With r²SCAN with HSE06 band edges, we obtain for Mg(Ga) in cuspidine-type Pr4Ga2O9 (Wyckoff 4e, x = 0.15, y = 0.19, z = 0.62) (remark: further charges may be stable; 4f levels left out) an acceptor level (0/-1) above E_v of 1.23 eV and an acceptor level (0/-1) below E_c of 3.92 eV.